gaseous SbF2Br, name: bromodifluoroantimony by G0W0@ωB97X-D3(BJ)//ωB97X-D3(BJ) (remark: not checked against measurements) -> binding energy of occupied level 2, counted from the highest, with levels of like energy grouped 11.5 eV, binding energy of occupied level 3, counted from the highest, with levels of like energy grouped 11.7 eV, binding energy of occupied level 4, counted from the highest, with levels of like energy grouped 14.2 eV, binding energy of occupied level 5, counted from the highest, with levels of like energy grouped 14.7 eV, binding energy of occupied level 6, counted from the highest, with levels of like energy grouped 15.0 eV, binding energy of occupied level 7, counted from the highest, with levels of like energy grouped 15.7 eV